InGaZnO4 with an amorphous structure, O atom (neighbours Ga at 1.95 Å (which has 3 O), Ga at 1.96 Å (5 O), In at 2.06 Å (4 O); 2.37 Å from the defect) at an O vacancy (charge 0; the missing O was bonded to 2 In, 1 Ga and 1 Zn; nearest metals Ga at 1.4 Å, In at 2.0 Å, Zn at 2.5 Å, In at 2.7 Å and Zn at 3.2 Å), 1 eV broadening, energy scale calibrated to ZnO's measured peak; r2SCAN with half a core hole (remark: such values missed their lab check; a learned potential made the glass); onset of the O K-edge absorption (where the cross-section reaches 0.25 Mb) 531.34 eV; centroid of the O K-edge absorption (over 528 to 548 eV) 538.84 eV; peak energy of the O K-edge absorption (1st of 3 peaks) 534.7 eV; peak energy of the O K-edge absorption (2nd of 3 peaks) 537.7 eV; peak energy of the O K-edge absorption (3rd of 3 peaks) 540.7 eV